We ran rev-vdW-DF2 on a bilayer of α-In2Se3-type In2S3 (fourfold side up) on α-In2Se3-type In2S3 (fourfold side down) in AbBcA AcBbA stacking (under a vertical pressure of 1 GPa, sites lettered from the bottom, anions in capitals) (remark: not checked against measurements; a layer's own planes slip at some shifts, so it may keep its form only by symmetry) and found that its energy (enthalpy) relative to AbBcA BaCcB stacking is 162.55 meV per unit cell and its interlayer separation measured between the facing planes of atoms is 3.505 Å.
We ran r2SCAN on HSE06 geometries on Os on Zr's site in monoclinic ZrO2 (P21/c) (charge +3, spin 1/2, about C1 symmetry, nucleus: O with 1 Os at 1.82 Å and 2 Zr at 2.30 to 2.32 Å, 1.82 Å from the atom with the most spin) (remark: in a test radical the isotropic part was over 25% off the all-electron value) and found that its ¹⁷O Fermi contact term is -4.19 MHz and its anisotropic part b of the ¹⁷O hyperfine interaction (A∥ = a$_{iso}$ + 2b) is -12.9 MHz.
When a Zn atom (bonded to 4 O; 3.45 Å from the defect) at an O vacancy holding one H (charge +1; as H on metal; the missing O was bonded to 3 In and 2 Zn; nearest metals Zn at 1.9 Å, In at 2.1 Å, In at 2.5 Å, In at 2.7 Å and Zn at 2.7 Å) in amorphous ternary oxide containing indium and zinc in a mole ratio of 1 to 2 is calculated with r2SCAN (remark: not checked against measurements; a learned potential made the glass; without the cell's charged background, about 0.2 eV higher per unit of positive charge; with the core hole its sign may differ), the initial-state Zn 1s core-level binding energy shift relative to the Zn average in the defect-free film is 0.17 eV and the initial-state Zn 1s core-level binding energy shift relative to the same atom in the defect-free structure is 0.09 eV.
We ran r2SCAN on a Ba-on-Hf substitution next to a N-on-O substitution in baddeleyite-type hafnium oxide (energetically preferred configuration in each charge state) (remark: not checked against measurements) and found that its (+3/+2) CTL above the VBM is 0.54 eV, its pressure coefficient of the energy separation from the VBM up to the (+3/+2) level is -9 meV/GPa and its d[E$_C$ − ε(+3/+2)]/dP is 15 meV/GPa.
We ran TASK on a Si vacancy near the interface of HfO2/SiO2 on Si(001) (4.4 Å into the Si from interface 1, the upper (001) face of Si against SiO2, at a site bonded to 4 Si) (remark: one site in one model; one charge is only metastable; the defect moves or rebonds away from this site; a nearby site is lower; a lower state of another sort isn't counted; not converged with the cell's size; a broken-symmetry spin state; the same calculation in HSE06 missed its lab check) and found that its (+2/0) charge transition level above the Si VBM is -0.08 eV.
We ran r2SCAN on an O atom (bonded to 1 In and 2 Ga; 3.93 Å from the defect) at interstitial H (charge -1; as H on metal; nearest metals Ga at 1.6 Å, Ga at 2.3 Å, Ga at 2.5 Å, Ga at 2.7 Å and Ga at 3.0 Å) in amorphous indium gallium zinc oxide with an atomic ratio of In:Ga:Zn = 2:3:1 (remark: such values missed their lab check; a learned potential made the glass; usually not the lowest form at this charge) and found that its electric quadrupole coupling constant C_Q of the O-17 nucleus is 4.80 MHz and its electric field gradient asymmetry parameter is 0.75.
When N out-diffusion at Al-terminated NiAl(100) (N coverage 10.6 nm⁻² (7 per cell), least strongly bound atom, lowest-energy site at depth 2.15–4.3 Å → lowest-energy subsurface site at depth ≤ 2.15 Å, others stay on the surface) is calculated with RPBE on rescaled rev-vdW-DF2 geometries (remark: not checked against measurements; not the effective barrier, as the route passes a lower minimum that would trap the atom), the saddle-point energy relative to the initial site, ZPE not included is 2.74 eV.
When Nb on W's site next to O on Se's site in 2H-WSe2 (P63/mmc) (2H polytype, at the measured lattice, charge -1, Cs symmetry, local vibrational mode: the 2nd highest of 5) is calculated with HSE06, the harmonic vibrational frequency is 502 cm-1.
When the 60 Zn atoms in amorphous ternary oxide containing gallium and zinc in a mole ratio of 1 to 5 (melt-quench model no. 5, without defects) is calculated with r2SCAN (remark: not checked against measurements; a learned potential made the glass), the mean initial-state Zn 1s BE shift of the 52 atoms with 4 O nearest neighbors (vs. the overall Zn mean) is 0.00 eV and the mean initial-state Zn 1s BE shift of the 6 atoms with 5 O nearest neighbors (vs. the overall Zn mean) is -0.18 eV.
We ran RPBE on r2SCAN geometries on Re diffusion via vacancies in intermetallic Ru$_2$Al$_3$ (I4/mmm) (Al-site substitutional–vacancy pair, vacancy also on the Al site) (remark: the same calculation in r2SCAN missed its lab check) and found that its diffusion activation energy at constant vacancy concentration is 0.68 eV.
When Y on Zr's site next to interstitial H in HfZrO4 (Pc) (net spin 0 μB at charge 0 and 1 μB at charge -1) is calculated with r2SCAN (remark: one charge is never the lowest (negative U); one charge would lose its carrier to a band), the configuration-coordinate difference ΔQ between the q = 0 and q = -1 equilibrium geometries is 1.95 amu^½ Å and the max. atomic displacement, 0/-1 is 0.47 Å.
We ran HSE06 on C at an interstitial site near the interface between (1-100)-oriented 4H-SiC and its SiO$_2$ overlayer (a-SiO$_2$, 1.0 Å from interface 1, bonding 1 C + 1 O (charge +2) / 1 O (charge -2)) (remark: one site in one model; its rebonding leaves an atom further out short of a bond) and found that its total spin magnetization in charge state +1 is 1 μB, its shortest bond length of the C atom, to O, charge state +1 is 1.132 Å, its intrinsic atomic orbital (IAO) partial charge of C in charge state +1 is 0.56 e and its largest atomic Hirshfeld spin population, on C, charge state +1 is 0.58 μB.
When interstitial Be in Nb (niobium) (Im-3m) is calculated with optB86b-vdW on r2SCAN geometries (remark: not checked against measurements), the E$_{sol}$(Be) vs. bulk Be is 2.17 eV.
When the reaction Mo(acac)3* → Mo(acac)2* + acac* on Mo(110) precovered with 4.6 CH$_3$ per nm² (1.75 nm² cell, acac: acetylacetonate) is calculated with rev-vdW-DF2 (remark: this method missed its lab check on clean surfaces' barriers), the barrier height from the adsorbed reactant to the transition state is 1.49 eV.
We ran HSE06 on Se at a substitutional site next to Sn at a substitutional site in Si (silicon) (total magnetic moment 1 μB for q = +1 and 0 μB for q = 0) (remark: such barriers missed their lab check, and real ones can be far lower) and found that its electron capture barrier from Marcus theory (initial charge state +1) is 0.42 eV.
We ran r2SCAN with half a core hole on an O atom (neighbours Ga at 1.80 Å (which has 4 O), Ga at 1.84 Å (4 O), Zn at 1.96 Å (4 O)) in amorphous Ga-Zn oxide (Ga:Zn = 1:1) (defect-free, quenched sample 5, 1 eV broadening, energy scale calibrated to ZnO's measured peak) (remark: such values missed their lab check; a learned potential made the glass) and found that its O K-edge absorption threshold (taken at a cross-section of 0.25 Mb) is 532.69 eV, its O K-edge XAS centroid (528–548 eV) is 539.44 eV, its O K-edge XAS peak position (1st of 2 peaks) is 536.7 eV and its energy of the 2nd of 2 peaks in the O K-edge XANES is 540.2 eV.
We ran r2SCAN on HSE06 geometries on a C-on-B substitution next to a C-on-N substitution in c-boron nitride (charge +1, spin 1/2, about Cs symmetry, nucleus: C with 1 C at 1.50 Å and 3 N at 1.51 to 1.52 Å, part of the defect, 1.5 Å from the atom with the most spin) (remark: in a test radical the isotropic part was over 25% off the all-electron value) and found that its ¹³C isotropic hyperfine parameter a$_{iso}$ is -14.3 MHz and its dipolar ¹³C hyperfine coupling constant T (A∥ = a$_{iso}$ + 2T) is 0.49 MHz.
We ran r2SCAN on S segregated to the coincidence interface between Ru(0001) and Si-terminated 3C-SiC(111) (area per solute 0.76 nm², supercell with 4:3 surface cells, rotation angle 30°, in-plane strains in SiC of 1.4% and 1.4%) (remark: this method missed its lab check; an idealized interface, with no sites tried inside the SiC; includes a transfer of charge that parted faces wouldn't have) and found that its solute-induced change in the work of separation per solute atom in the Rice-Wang model, solute on the SiC side after fracture (negative = embrittling) is -2.98 eV and its ΔW$_{sep}$ (solute on the SiC fracture surface) is -0.63 J m-2.
When the reaction B(CH3)3(g) → B(CH3)2* + CH3* (dissociative adsorption) at two neighbouring top atoms (bare C and bare C) on otherwise H-covered diamond(111) (0.88 nm² cell) is calculated with r2SCAN+rVV10, the r(B-C), bond formed, in the product geometry is 1.67 Å and the bond distance of the new C-C bond in the product state is 1.53 Å.
We ran RPBE//r2SCAN+rVV10 on the ligand transfer F* + HI → I* + HF, which hands I to the added Zr atom (originally bonded to 6 F) on β-ZrF$_4$(100) with one ZrF$_4$ adunit (cell area 1.54 nm²) (remark: r2SCAN+rVV10 missed its lab check on barriers) and found that its intrinsic barrier from the adsorbed state is 0.43 eV, its energy of the transition state relative to the isolated reactants is 0.54 eV, its barrier for the reverse step, starting from the adsorbed products is 0.16 eV and its overall activation energy with desorption included, taken as the largest climb from any state to a later one is 0.55 eV.
We ran binary-encounter-Bethe (BEB) theory on G0W0 levels//ωB97X-D3(BJ) on gaseous SiCl(NMe2)2 (name: chlorobis(dimethylamido)silicon) (remark: not checked against measurements) and found that its total ionisation cross section σ$_{ion}$ for 8 eV electrons is 0.0585 Å², its total ionisation cross section σ$_{ion}$ for 10 eV electrons is 0.577 Å², its total ionisation cross section σ$_{ion}$ for 12 eV electrons is 1.49 Å², its total ionisation cross section σ$_{ion}$ for 15 eV electrons is 3.88 Å², its total ionisation cross section σ$_{ion}$ for 20 eV electrons is 9.22 Å² and its total ionisation cross section σ$_{ion}$ for 30 eV electrons is 16.8 Å².
We ran r2SCAN on a Ga atom (bonded to 4 O; 2.95 Å from the defect) (the higher in shift of 2 such) at an O vacancy (charge +2; the missing O was bonded to 1 In and 2 Ga; nearest metals Ga at 1.7 Å, In at 2.3 Å, Ga at 2.9 Å, Ga at 3.0 Å and In at 3.5 Å) in amorphous In-Ga-Zn oxide (In:Ga:Zn = 3:2:1) (remark: not checked against measurements; a learned potential made the glass; without the cell's charged background, about 0.2 eV higher per unit of positive charge; with the core hole its sign may differ) and found that its initial-state Ga 1s core-level binding energy shift relative to the Ga average in the defect-free film is -0.03 eV and its initial-state Ga 1s core-level binding energy shift relative to the same atom in the defect-free structure is 0.20 eV.
When an O atom (bonded to 1 In and 2 Ga; 3.79 Å from the defect) at interstitial H (charge -1; as a hydroxyl; nearest metals Ga at 2.5 Å, Ga at 2.6 Å, In at 2.9 Å, In at 3.1 Å and Ga at 3.3 Å) in amorphous ternary oxide containing indium and gallium in a mole ratio of 1 to 2 is calculated with r2SCAN (remark: such values missed their lab check; a learned potential made the glass; it may ionize in a larger cell; metals trap two of the electrons, and in HSE06 such forms are almost never as stable as charge +1), the electric quadrupole coupling constant C_Q of the O-17 nucleus is 4.19 MHz and the electric field gradient asymmetry parameter is 0.41.
We ran LAK ΔSCF on r2SCAN geometries on a Zn atom (with a share of the trapped electrons; neighbours O at 1.97, 2.00 and 2.03 Å; nearest metal Ga at 2.37 Å; 2.61 Å from the defect) at interstitial H (charge -1; as a hydroxyl; nearest metals Zn at 2.4 Å, Zn at 2.5 Å, Zn at 2.6 Å, Zn at 2.6 Å and Ga at 3.2 Å) in amorphous ternary oxide containing gallium and zinc in a mole ratio of 1 to 2 (remark: not checked against measurements; a learned potential made the glass; metals trap two of the electrons, and in HSE06 such forms are almost never as stable as charge +1; includes a lasting rearrangement of the glass; without the cell's charged background, about 0.2 eV higher per unit of positive charge) and found that its Zn 2p core-level binding energy shift relative to the Zn average in the defect-free film is -0.45 eV.